DFT results

formula, system, functional, mean bond length from Sr to the ligand's carbonyl O [Å], mean bond length ⟨Sr–Ow⟩ [Å], number of H-bonds donated to outer-shell waters, number of hydrogen bonds donated to the solute by outer-shell water molecules
[Sr(C5H7O2)(H2O)6]+ (solvent: water), "dodecahedral, singlet, ligand bound by 2 carbonyl O; ligand, in any protonation state: acetylacetonate", B3LYP-D4/C-PCM with 12 explicit outer waters, 2.537, 2.684, 10, 5